{"compound": "OH-terminated amorphous SiO2 (4.1 OH nm⁻²)", "system": "reaction C2H5O* + H* → EtOH at a full inhibitor layer of ethanol (bound by EtOH + OH* → C2H5O* + H2O; 3.4 per nm²), simulation cell cross-section 1.45 nm²", "method": "r²SCAN+rVV10", "remark": "one patch of a glass that a learned potential made; the slab has a lower form", "net Bader charge of the reacting Si atom at the TS [e]": 3.32, "net Bader charge of the reacting H atom at the TS [e]": 0.67}